Simulation summary

1. Si₂Ge-back-bonded Ge dangling bond near the interface of SiO2 with strain-free Si0.5Ge0.5(001), 0.5 Å into the Si0.5Ge0.5 from interface 2, total charge 0, reaction: Ge• + HCl → Ge-Cl + H: HSE (remark: one path at one site in one model; not checked against measurements) asymptotic reaction energy (separated reactants to separated products) 1.30 eV
2. Si dangling bond back-bonded to three N atoms near the interface of Si3N4 on the polar faces of Al0.25Ga0.75N, 1.0 Å into the amorphous Si3N4 from interface 2, the N face, (000-1), of Al0.25Ga0.75N against Si3N4, total charge 0, reaction: Si• + HCl → Si-Cl + H: HSE (remark: one path at one site in one model; the dangling bond's spin starts on another atom; not checked against measurements) asymptotic reaction energy (separated reactants to separated products) 0.82 eV
3. near-interface Ga dangling bond backed by three As, HfO2 on GaAs(110), 1.0 Å into the GaAs from interface 2, the lower (110) face of GaAs against HfO2, total charge 0, reaction: Ga• + HCl → Ga-Cl + H: RPBE (remark: one path at one site in one model; not checked against measurements) asymptotic reaction energy (separated reactants to separated products) 1.72 eV
4. Ga dangling bond backed by two As atoms and one O atom near the Al2O3 interface with the cation-terminated (001) face of In0.5Ga0.5As, 0.5 Å into the In0.5Ga0.5As from interface 1, the upper cation-terminated (001) face of In0.5Ga0.5As against Al2O3, total charge 0, reaction: Ga• + H2 → Ga-H + H: RPBE (remark: one path at one site in one model; not checked against measurements) asymptotic reaction energy (separated reactants to separated products) 1.76 eV
5. Ga dangling bond back-bonded to three N atoms near the interface of Si3N4 on the polar faces of GaN, 0.6 Å into the GaN from interface 1, the Ga face, (0001), of GaN against Si3N4, total charge 0, reaction: Ga• + H2 → Ga-H + H: RPBE (remark: one path at one site in one model; an end point may not be fully relaxed; not checked against measurements) asymptotic reaction energy (separated reactants to separated products) 1.33 eV